Calculated properties

| Crystal | Case | Method | Remark | Adsorbate net charge from Bader charge analysis [e] | Adsorption-induced work function change [eV] | ω_max of the adsorbate (harmonic) [cm-1] |
|---|---|---|---|---|---|---|
| RhH(CO)4 on Rh(111) with 7.9 preadsorbed O atoms per nm² | lateral cell area: 1.01 nm² | rev-vdW-DF2 | a ligand is bound by another atom than usual; the layer rearranges into a higher form than its reference, and a lower one may exist; an adsorbed state may be short-lived; it may split as it lands; the search may have missed a lower arrangement of the layer | -0.34 | -0.16 | 2065 |